{"formula": "ordered Sb2Se2.625S0.375", "sg": "P-1, #2", "case": "Ag interstitial", "xc": "r2SCAN+rVV10, against HSE06's band edges", "defect donor level below the conduction band edge [eV]": 0.43, "acceptor level above the VBM [eV]": 1.05, "energy separation between the deepest defect level and the nearest band edge [eV]": 0.43}
{"formula": "CuAl3P2Se2", "sg": "P-4m2", "case": "Al on Cu's site", "xc": "r2SCAN, against HSE06's band edges", "defect donor level below the conduction band edge [eV]": 0.30, "energy separation between the deepest defect level and the nearest band edge [eV]": 0.30}
{"formula": "ordered Mg0.25Cd0.75S", "sg": "P-43m, #215", "case": "In on the Cd site", "xc": "a hydrogen-like model (on r2SCAN+rVV10's band mass)", "remark": "a hydrogen-like estimate", "defect donor level below the conduction band edge [eV]": 0.04, "energy separation between the deepest defect level and the nearest band edge [eV]": 0.04}
{"formula": "TiS2 (titanium disulfide)", "sg": "R-3m, #166", "case": "Mg interstitial", "xc": "a hydrogen-like model (on r2SCAN+rVV10's band mass)", "remark": "a hydrogen-like estimate", "defect donor level below the conduction band edge [eV]": 0.00, "energy separation between the deepest defect level and the nearest band edge [eV]": 0.02}
{"formula": "α-Ga4GeO8", "case": "Fe on the Ge site", "xc": "r2SCAN, against HSE06's band edges", "defect donor level below the conduction band edge [eV]": 2.96, "acceptor level above the VBM [eV]": 2.49, "energy separation between the deepest defect level and the nearest band edge [eV]": 1.76}
{"formula": "GaTaO4 (gallium tantalate)", "sg": "Pnc2, #30", "case": "Mo on the Ga site", "xc": "r2SCAN, against HSE06's band edges", "defect donor level below the conduction band edge [eV]": 1.72, "acceptor level above the VBM [eV]": 4.50, "energy separation between the deepest defect level and the nearest band edge [eV]": 2.34}
{"formula": "Bi24V2O41", "sg": "P222, #16", "case": "Pb on the Bi site", "xc": "r2SCAN, against HSE06's band edges", "defect donor level below the conduction band edge [eV]": 1.75, "energy separation between the deepest defect level and the nearest band edge [eV]": 1.05, "acceptor level above the VBM [eV]": 1.05, "classical barrier for nonradiative carrier capture [eV]": 0.30, "peak position of the acceptor luminescence band [eV]": 1.07}
{"formula": "ordered Ga0.75Al0.25P", "sg": "I-42m, #121", "case": "Be interstitial", "xc": "r2SCAN, against HSE06's band edges", "defect donor level below the conduction band edge [eV]": 0.15, "acceptor level above the VBM [eV]": 2.13, "energy separation between the deepest defect level and the nearest band edge [eV]": 0.90}
{"formula": "Mg2C3 (magnesium sesquicarbide)", "sg": "Pnnm, #58", "case": "H interstitial", "xc": "r2SCAN, against HSE06's band edges", "defect donor level below the conduction band edge [eV]": 0.96, "energy separation between the deepest defect level and the nearest band edge [eV]": 0.96, "E_f(H_i⁺, E_F = E_VBM) [eV]": 0.32}
{"formula": "Y3Si6N11", "sg": "P4bm", "case": "interstitial Ni", "xc": "r2SCAN, against HSE06's band edges", "defect donor level below the conduction band edge [eV]": 1.22, "acceptor level above the VBM [eV]": 3.95, "energy separation between the deepest defect level and the nearest band edge [eV]": 1.23}
{"formula": "Cd4OS3", "sg": "Pmn2_1, #31", "case": "Cu on the Cd site", "xc": "r2SCAN, against HSE06's band edges", "defect donor level below the conduction band edge [eV]": 1.25, "acceptor level above the VBM [eV]": 1.43, "energy separation between the deepest defect level and the nearest band edge [eV]": 0.52}
{"formula": "ordered Sn0.875Ge0.125O2", "sg": "Immm, #71", "case": "Cr on the Sn site", "xc": "r2SCAN, against HSE06's band edges", "defect donor level below the conduction band edge [eV]": 1.73, "acceptor level above the VBM [eV]": 2.26, "energy separation between the deepest defect level and the nearest band edge [eV]": 1.10}
{"formula": "scheelite-type barium molybdate", "case": "Fe interstitial", "xc": "r2SCAN, against HSE06's band edges", "defect donor level below the conduction band edge [eV]": 1.05, "acceptor level above the VBM [eV]": 5.04, "energy separation between the deepest defect level and the nearest band edge [eV]": 2.55}
{"formula": "Sr3Ga3Ge2SbO14", "sg": "P321, #150", "case": "Li interstitial", "xc": "r2SCAN, against HSE06's band edges", "defect donor level below the conduction band edge [eV]": 0.41, "acceptor level above the VBM [eV]": 4.64, "energy separation between the deepest defect level and the nearest band edge [eV]": 0.41}
{"formula": "AgBS2", "sg": "I-42d, #122", "case": "Bi on the S site", "xc": "r2SCAN, against HSE06's band edges", "defect donor level below the conduction band edge [eV]": 2.15, "acceptor level above the VBM [eV]": 1.80, "energy separation between the deepest defect level and the nearest band edge [eV]": 1.21}
{"formula": "Cu2GeTeS2", "sg": "Imm2", "case": "Ti on Cu's site", "xc": "r2SCAN, against HSE06's band edges", "defect donor level below the conduction band edge [eV]": 0.28, "energy separation between the deepest defect level and the nearest band edge [eV]": 0.28, "defect-related photoluminescence (PL) peak energy [eV]": 0.29, "classical barrier for nonradiative carrier capture [eV]": 0.05}
{"formula": "B4C (boron carbide)", "sg": "Cm, #8", "case": "Ni on the B site", "xc": "r2SCAN, against HSE06's band edges", "defect donor level below the conduction band edge [eV]": 3.11, "acceptor level above the VBM [eV]": 1.83, "energy separation between the deepest defect level and the nearest band edge [eV]": 1.83}
{"formula": "MgSnP2", "sg": "I-42d, #122", "case": "H interstitial", "xc": "r2SCAN, against HSE06's band edges", "defect donor level below the conduction band edge [eV]": 0.59, "energy separation between the deepest defect level and the nearest band edge [eV]": 0.59, "acceptor level above the VBM [eV]": 1.51, "E_f(H_i⁺, E_F = E_VBM) [eV]": 0.35}
{"formula": "RuSeS", "sg": "P2_13, #198", "case": "Rh on the Ru site", "xc": "a hydrogen-like model (on r2SCAN's band mass)", "remark": "a hydrogen-like estimate", "defect donor level below the conduction band edge [eV]": 0.01, "energy separation between the deepest defect level and the nearest band edge [eV]": 0.01}
{"formula": "Al4SnO7", "sg": "Pmn2_1, #31", "case": "H interstitial", "xc": "r2SCAN, against HSE06's band edges", "defect donor level below the conduction band edge [eV]": 1.35, "energy separation between the deepest defect level and the nearest band edge [eV]": 1.35, "acceptor level above the VBM [eV]": 3.32, "H⁺ interstitial formation energy at the top of the valence band (chemical potential from H2 gas) [eV]": -1.38}
{"formula": "Zn2TaN3", "sg": "Cmc2_1, #36", "case": "Cl interstitial", "xc": "r2SCAN, against HSE06's band edges", "defect donor level below the conduction band edge [eV]": 1.89, "acceptor level above the VBM [eV]": 1.75, "energy separation between the deepest defect level and the nearest band edge [eV]": 1.75}
{"formula": "MgCd2Te3", "sg": "Cc", "case": "interstitial Co", "xc": "r2SCAN+rVV10, against HSE06's band edges", "defect donor level below the conduction band edge [eV]": 0.14, "energy separation between the deepest defect level and the nearest band edge [eV]": 0.55}
{"formula": "NiAs-type MgTe", "sg": "P63/mmc", "case": "I on Te's site", "xc": "a hydrogen-like model (on r2SCAN+rVV10's band mass)", "remark": "a hydrogen-like estimate", "defect donor level below the conduction band edge [eV]": 0.01, "energy separation between the deepest defect level and the nearest band edge [eV]": 0.01}
{"formula": "ordered Mg0.5Zn0.5Te", "sg": "P-4m2, #115", "case": "Pb on the Te site", "xc": "r2SCAN+rVV10, against HSE06's band edges", "defect donor level below the conduction band edge [eV]": 1.73, "acceptor level above the VBM [eV]": 1.51, "energy separation between the deepest defect level and the nearest band edge [eV]": 1.03}
{"formula": "Zr3N4", "sg": "Pnma", "case": "Te on Zr's site", "xc": "r2SCAN, against HSE06's band edges", "defect donor level below the conduction band edge [eV]": 1.01, "energy separation between the deepest defect level and the nearest band edge [eV]": 0.97}
{"formula": "InS (indium monosulfide)", "sg": "I4/mmm, #139", "case": "Na interstitial", "xc": "a hydrogen-like model (on r2SCAN's band mass)", "remark": "a hydrogen-like estimate", "defect donor level below the conduction band edge [eV]": 0.00, "energy separation between the deepest defect level and the nearest band edge [eV]": 0.00}
{"formula": "ordered Ga1.5Al0.5O3", "sg": "P-1, #2", "case": "Ni interstitial", "xc": "r2SCAN, against HSE06's band edges", "defect donor level below the conduction band edge [eV]": 1.28, "energy separation between the deepest defect level and the nearest band edge [eV]": 1.91}
{"formula": "Bi14Mo5O36", "sg": "C2", "case": "interstitial Cu", "xc": "r2SCAN, against HSE06's band edges", "defect donor level below the conduction band edge [eV]": 0.75, "acceptor level above the VBM [eV]": 2.88, "energy separation between the deepest defect level and the nearest band edge [eV]": 1.62}
{"formula": "diindium pentatelluride(I)", "case": "Ga interstitial", "xc": "r2SCAN+rVV10, against HSE06's band edges", "defect donor level below the conduction band edge [eV]": 0.63, "acceptor level above the VBM [eV]": 0.92, "energy separation between the deepest defect level and the nearest band edge [eV]": 0.63}
{"formula": "Cd3BeS4", "sg": "I-42m, #121", "case": "Sb on the Cd site", "xc": "r2SCAN, against HSE06's band edges", "defect donor level below the conduction band edge [eV]": 0.86, "acceptor level above the VBM [eV]": 2.54, "energy separation between the deepest defect level and the nearest band edge [eV]": 0.86}
{"formula": "Cu3In2GaSe6", "sg": "C2, #5", "case": "Mo on the Cu site", "xc": "a hydrogen-like model (on r2SCAN's band mass)", "remark": "a hydrogen-like estimate", "defect donor level below the conduction band edge [eV]": 0.01}
{"formula": "Ag2CdSiSe2S2", "sg": "C2, #5", "case": "Bi on the Se site", "xc": "r2SCAN, against HSE06's band edges", "defect donor level below the conduction band edge [eV]": 1.07, "acceptor level above the VBM [eV]": 1.44, "energy separation between the deepest defect level and the nearest band edge [eV]": 0.65}